Formula  Symmetry  System  Method  Remark  DOS near EF (about ±0.2 eV) [states/eV per atom]
Ge₂RuSc₆  P-62m  (10-10) slab, 18.7 Å thick  hybrid DFT (HSE06)  -  0.610
TaWGe2Si2  P4/mmm  (110) surface, 11.6 Å film  hybrid DFT (HSE06)  doubtful  0.447